Calculated properties

Hf3SSe4Te in P3m1, #156 (-1% axial strain in the [11-20] direction) was studied in rVV10, where its lowest zone-centre optic mode frequency (negative when imaginary) equals 17.79 cm-1.
ZnCd4Te5 in I-4m2, #119 was studied in N12, where its lowest zone-centre optic mode frequency (negative when imaginary) equals 25.36 cm-1.
TaAu3SSe3 in R3m, #160 was studied in r2SCAN, where its lowest zone-centre optic mode frequency (negative when imaginary) equals 23.02 cm-1.
Within HSE06, V2Al3 in C2/m is found to have a lowest zone-centre optic mode frequency (negative when imaginary) of 192.2 cm-1.
Within HSE06, CaMgPb in P4/nmm (at 2 GPa) is found to have a lowest zone-centre optic mode frequency (negative when imaginary) of 57.85 cm-1.
Mn2Sn2S3Te in Pm, #6 was studied in MACE-MPA-0 (machine-learned potential), where its lowest zone-centre optic mode frequency (negative when imaginary) equals 34.85 cm-1.
CdMg5S2Se4 in P1, #1 was studied in MACE-MPA-0 (machine-learned potential), where its lowest zone-centre optic mode frequency (negative when imaginary) equals 51.60 cm-1.
AuK3C4N4 in R3c, #161 was studied in r2SCAN, where its lowest zone-centre optic mode frequency (negative when imaginary) equals 33.28 cm-1, its average ε_∞ equals 2.559, its long-wavelength index of refraction (isotropic average) equals 1.600 and its birefringence (n_e − n_o) equals -0.021.
Within PET-OMat-S (machine-learned potential), GaAlSc in Cmcm, #63 is found to have a lowest zone-centre optic mode frequency (negative when imaginary) of 83.80 cm-1.
MgGeN2 in P63/mmc, #194 (lattice fixed to that of FeGeN2) was studied in PET-OMat-S (machine-learned potential), where its lowest zone-centre optic mode frequency (negative when imaginary) equals -66.03 cm-1.
Nb4B2SnTe in P-6m2, #187 (+2.4% uniaxial deformation along [11-20], cell otherwise fixed) was studied in r2SCAN, where its lowest zone-centre optic mode frequency (negative when imaginary) equals 84.33 cm-1.
BiInRb2I6 in R3, #146 was studied in optB88-vdW, where its lowest zone-centre optic mode frequency (negative when imaginary) equals 26.37 cm-1.
In2AgCa in R3m, #160 was studied in PBEsol, where its lowest zone-centre optic mode frequency (negative when imaginary) equals 62.03 cm-1.
Within N12, SnCu4GeS6 in Cm, #8 ((100) in-plane biaxial strain of +3%) is found to have a lowest zone-centre optic mode frequency (negative when imaginary) of 55.60 cm-1.
Within PBEsol, Al5Ag in P1, #1 is found to have a lowest zone-centre optic mode frequency (negative when imaginary) of 73.41 cm-1.
Within PET-OMat-S (machine-learned potential), AlGa4N2As3 in R3m, #160 ((0001) in-plane biaxial strain of +0.5%) is found to have a lowest zone-centre optic mode frequency (negative when imaginary) of 43.87 cm-1.
Zr3NbO8 in P-43m was studied in PBEsol, where its lowest zone-centre optic mode frequency (negative when imaginary) equals -94.74 cm-1.
Within PBEsol, InAl2NP2 in I-4m2 (+2.25% shear strain between [100] and [001]) is found to have a lowest zone-centre optic mode frequency (negative when imaginary) of 78.42 cm-1, a lattice thermal conductivity at room temperature, averaged over x, y and z of 12.74 W/(m·K), a lattice thermal conductivity perpendicular to the c axis at room temperature of 15.82 W/(m·K) and an average lattice thermal conductivity of the isotopically pure crystal at room temperature of 12.76 W/(m·K).
Within HSE12, Sc3GeSe2 in Immm, #71 (+3% axial strain in the [100] direction) is found to have a lowest zone-centre optic mode frequency (negative when imaginary) of 110.3 cm-1.
Rb3AsO4 in P63, #173 was studied in PBEsol, where its lowest zone-centre optic mode frequency (negative when imaginary) equals 41.73 cm-1, its average ε_∞ equals 2.246, its long-wavelength index of refraction (isotropic average) equals 1.499 and its birefringence (n_e − n_o) equals 0.017.
Within PBEsol, Hg2SiS4 in I-42m, #121 is found to have a lowest zone-centre optic mode frequency (negative when imaginary) of 32.32 cm-1, an average ε_∞ of 7.275 and a long-wavelength index of refraction (isotropic average) of 2.697.
Fe5NiGa2 in I4/mmm (-2% biaxial strain in the (100) plane) was studied in CHGNet 0.3.0 (machine-learned potential), where its lowest zone-centre optic mode frequency (negative when imaginary) equals -73.25 cm-1.
Ruddlesden-Popper Fe2Sr3O6 in I4/mmm, #139 was studied in PET-OMat-S (machine-learned potential) (remark: not the ground state), where its lowest zone-centre optic mode frequency (negative when imaginary) equals 82.92 cm-1.
Within HSE06, Ti2WPd in P4/mmm is found to have a lowest zone-centre optic mode frequency (negative when imaginary) of 121.2 cm-1.
TiSnPtS6 in P3m1 (+5.4% shear strain between [1-100] and [11-20]) was studied in rVV10 (remark: doubtful: the cells may differ in a second way, such as a distortion that only some of them made, so their differences needn't come from the stated change), where its lowest zone-centre optic mode frequency (negative when imaginary) equals 23.73 cm-1.
Within HSE06, BaB2HfO6 in R-3, #148 is found to have a lowest zone-centre optic mode frequency (negative when imaginary) of 82.67 cm-1.
Within PBEsol, InAl4N4Sb in R3m is found to have a lowest zone-centre optic mode frequency (negative when imaginary) of 29.12 cm-1.
CdO2 in Pa-3, #205 (lattice fixed to that of ZnO2) was studied in PBEsol, where its lowest zone-centre optic mode frequency (negative when imaginary) equals -79.97 cm-1.
Within r2SCAN, L12 Pt3V (+2% axial strain in the [111] direction) is found to have a lowest zone-centre optic mode frequency (negative when imaginary) of 106.7 cm-1.
Within r2SCAN+D3(BJ), Zr2TiS3H3I3 in Cm (on the lattice of Zr2TiS3H3Br3) is found to have a lowest zone-centre optic mode frequency (negative when imaginary) of 113.8 cm-1.
Within PET-OMAD-S (machine-learned potential), Cu4PdSb in F-43m, #216 is found to have a lowest zone-centre optic mode frequency (negative when imaginary) of 18.03 cm-1.
V2NiSi2 in Immm (on the lattice of Nb2NiSi2) was studied in SevenNet-0 (machine-learned potential), where its lowest zone-centre optic mode frequency (negative when imaginary) equals 65.07 cm-1.